DFT results

Sc3V3Tl2C2 (P-4m2, tetragonal) was studied in DFT-LDA (remark: doubtful: it includes the strain energy of another functional's geometry), where its formation enthalpy equals -0.30 eV atom⁻¹.

Within DFT (PBEsol), a hafnium oxysulfide(0 0 1) slab (P213, cubic) (5.7 Å thick film) is found to have an average nearest-neighbour interatomic distance of 2.104 Å and an extent of the slab's atomic coordinates along the surface normal of 4.309 Å.

Within DFT (PBE), Al3P2As (Cm) is found to have a formation enthalpy of -0.58 eV atom⁻¹.

an ordered PbSe0.6Te0.4(1 1 0) slab (C2/m, monoclinic) (8.3 Å thick film) was studied in DFT (PBEsol), where its E_vac − E_VBM equals 4.70 eV.

rhombohedral bismuth was studied in r2SCAN+D3(BJ) (remark: doubtful), where its electronic density of states near the Fermi level (within about 0.4 eV) equals 0.174 states/eV per atom.

a cristobalite-type boron arsenate(1 0 0) slab (I-4, tetragonal) (6.9 Å thick film) was studied in PBE+D3, where its calculated lowest direct band-gap energy E_dir equals 3.316 eV.

Within PBE+D3, a (10-11) slab of Li3Al2 (slab thickness ca. 11 Å, Miller indices {411} referred to the underlying cubic lattice) is found to have an electronic density of states near the Fermi level (within about 0.2 eV) of 0.303 states/eV per atom.

Within HSE06@PBE, a Na2CdSnTe4(1 0 0) slab (I-42m, tetragonal) (12.3 Å thick film) is found to have an E_vac − E_VBM of 5.85 eV.

The (10-10) surface plane of lonsdaleite (carbon) (H-terminated 8.7 Å slab) was studied in DFT (PBEsol), where its E_surf with the bulk solid and H2 molecules as reference states equals -0.646 J/m².

Within PBE+D2, Al7BN8 (P3m1) is found to have a calculated VBM–CBM gap of 3.90 eV.

Within MACE-MPA-0 (machine-learned potential), a neutral N vacancy in TaNbN2 (P-6m2) (36-atom cell, from the pure elements) is found to have a formation energy E_f of 3.39 eV.

S incorporated on the As sublattice (S_As) in GaAlNAs (P3m1, trigonal) (25% S doping) was studied in r2SCAN meta-GGA, where its electronic density of states near the Fermi level (within about 0.4 eV) equals 0.154 states/eV per atom.

W incorporated on the Nb sublattice (W_Nb) in full-Heusler NbFe2Al (Fm-3m, cubic) (site fraction 1/8) was studied in DFT (PBE), where its substitution energy equals 0.70 eV.

Within DFT-LDA, a CdZnSeTe(11-20) slab (R3m, rhombohedral) (6.3 Å thick film) is found to have an average nearest-neighbour interatomic distance of 2.490 Å, an extent of the slab's atomic coordinates along the surface normal of 4.927 Å and a shortest interatomic distance of 2.385 Å.

Within DFT (PBE), a gamma-titanium aluminide(1 1 0) slab (14.0 Å thick film) is found to have an average nearest-neighbour interatomic distance of 2.800 Å, an extent of the slab's atomic coordinates along the surface normal of 11.92 Å and a shortest interatomic distance of 2.782 Å.

ordered Mo0.5W0.5O3 (P4mm, tetragonal) was studied in r2SCAN meta-GGA, where its formation enthalpy equals -2.17 eV atom⁻¹.

Within DFT (PBE), the (110) surface of Li2AgSn (Fm-3m) (4.6 Å film) is found to have a work function φ of 3.40 eV.

Within MACE-MPA-0+D3(BJ) (machine-learned potential), a sheet of BiSbSe2Te (R3m) (3 layers) is found to have a cleavage energy E_cl of 0.40 J/m².

The (010) surface of TiSiO4 (Pmc21) (15.3 Å film) was studied in r2SCAN meta-GGA, where its calculated lowest direct band-gap energy E_dir equals 3.538 eV.

Within PBE+D3(BJ), TiVWMoS8 (Pmm2, orthorhombic) (remark: doubtful: the average over energy may be far from the value at the Fermi level itself, and can even change the other way) is found to have an electronic density of states near the Fermi level (within about 0.4 eV) of 0.486 states/eV per atom.

The (11-20) surface of PbSnSSe (R3m) (8.4 Å film) was studied in DFT (PBEsol), where its E_vac − E_VBM equals 4.49 eV.

Within DFT (PBE), an AgCuSn(0 0 1) slab (I4/mmm, tetragonal) (6.4 Å thick film) is found to have a surface energy of 0.39 J/m².

TiNbRh5Cu2Al5 (P4mm) was studied in SevenNet-0 (machine-learned potential), where its bulk elastic modulus equals 157 GPa.

A neutral Te vacancy defect (Vac_Te) (site 2 of 2) in a sheet of arsenic telluride (supercell size: 30 atoms) was studied in DFT-LDA, where its electron affinity (EA) equals 3.95 eV.

Within RPBE, the (100) surface of B11 TiAg (P4/nmm) (4.3 Å film) is found to have an electronic density of states near the Fermi level (within about 0.2 eV) of 1.357 states/eV per atom.

a MgAgAs-type YAuPb(1 1 0) slab (4.8 Å thick film) was studied in r2SCAN meta-GGA, where its electron affinity (EA) equals 3.41 eV.

Within DFT (PBEsol), In2CS (P3m1) is found to have a unit-cell parameter a of 3.790 Å and a cell length c of 6.619 Å.

P incorporated on the Si sublattice (P_Si) (next to 2 C) in GeSi3C3Sn (Cm, monoclinic) (16.7% P doping) was studied in DFT (PBE), where its unit-cell parameter a equals 10.98 Å, its lattice parameter b equals 3.372 Å, its cell length c equals 6.139 Å, its average nearest-neighbor distance at the 2-coordinate dopant site equals 1.874 Å and its lattice volume change on a per-atom basis equals -0.135 %.

Within DFT (PBE), ScBN2 (C2/m, monoclinic) is found to have an electronic density of states near the Fermi level (within about 0.2 eV) of 0.113 states/eV per atom.

Cd6Zn4S6Te3Se (P1, triclinic) was studied in DFT (PBE), where its harmonic mean of the directional hole effective masses equals 0.257 m0.

Within HSE06@PBE, a strontium iodide(1 0 0) slab (Pnma, orthorhombic) (12.6 Å thick film) is found to have a calculated VBM–CBM gap of 4.79 eV.

Within MACE-MPA-0 (machine-learned potential), PdNiSi2 (P21/m, monoclinic) is found to have a formation enthalpy of -0.52 eV atom⁻¹.